Simulation summary

Crystal	Space group	Case	Functional	Remark	Result
TaWMo₂Si₈	Pmmm	-	HSE06	-	formation energy -0.5 eV/atom
AgCu₂I₄	P4̄2m	+2.4% biaxial strain in the (001) plane	optB86b-vdW	doubtful: the average over energy may be far from the value at the Fermi level itself, and can even change the other way	mean density of states in a window of roughly ±0.2 eV centred on EF 0.803 states/eV per atom
Gd₃GaC	Pm3̄m	-	optPBE-vdW	-	mean density of states in a window of roughly ±0.2 eV centred on EF 0.496 states/eV per atom; electron spin polarization in an energy window around EF -20.09 %; largest single-site spin moment (m_max) 6.801 Bohr magnetons
ZnTlAlSeTe₃	P1	-	r²SCAN	-	formation energy -0.5 eV/atom
Ti2Pt2SnSi	P-4m2	-	DD-RSH-CAM	-	computed band gap Eg 1.2 eV
SnPb3F4Br4	Cm	+1.6% uniaxial strain along [010]	r2SCAN+rVV10	doubtful: the cells may differ in a second way, such as a distortion that only some of them made, so their differences needn't come from the stated change	average volume per atom 27 Å³ per atom
W₂VSi₂Ge	Cmmm	-	LAK	doubtful: it includes the strain energy of another functional's geometry	formation energy 0.3 eV/atom
MgCdSn₂SbAs₃	Cm	-	PET-OMat-S (machine-learned potential)	-	shear modulus (VRH average) 19.54 GPa; Hill-averaged Young's modulus 50.75 GPa; VRH Poisson's ratio 0.298; longitudinal sound velocity vl (polycrystalline) 3.733 km s⁻¹; transverse acoustic velocity vT in polycrystalline form 2.001 km s⁻¹; Debye temperature ΘD from the average sound velocity 212.6 K
SrAg₂Al₂	I4/mmm	-	PBEsol	-	bulk resistivity at room temperature 24 micro-ohm cm
Mn₂Mo	Fmmm	-	r2SCAN+rVV10	doubtful	average volume per atom 14 Å³ per atom
Ti2MoAlN2	Imm2	at 4 GPa	r2SCAN+SOC	-	mean density of states in a window of roughly ±0.2 eV centred on EF 0.633 states/eV per atom
AuPd₂Sn	P3m1	-	PBEsol	-	⟨ρλ⟩ (orientational average) 11.49 10⁻¹⁶ Ω m²; ρλ perpendicular to the c-axis 9.995 10⁻¹⁶ Ω m²; ρλ along the c-axis 16.38 10⁻¹⁶ Ω m²; VRH Poisson's ratio 0.442; longitudinal sound velocity vl (polycrystalline) 3.423 km s⁻¹; transverse acoustic velocity vT in polycrystalline form 1.101 km s⁻¹
GaAl₃AsSb₃	R3m	+3% uniaxial strain along [1-100], other dimensions held	r²SCAN	-	minimum optical phonon frequency ω_min at the Γ point (imaginary modes negative) 43.88 1/cm
Be₂AsP₇	P1	-	HSE06	-	computed band gap Eg 0.7 eV
Mg₂Zn₂STe₂Se	Pm	-	HSE06	-	electron effective mass m* 0.19 mₑ
ZnHgGe₂O₆	R3	-	r²SCAN	-	mass per unit volume 8.313 g cm⁻³; average nearest-neighbor distance ⟨dNN⟩ 1.937 Å; length of lattice vector a 5.168 Å; unit cell dimension c 13.14 Å; mean distance between the germanium site and the 6 closest atoms 1.923 Å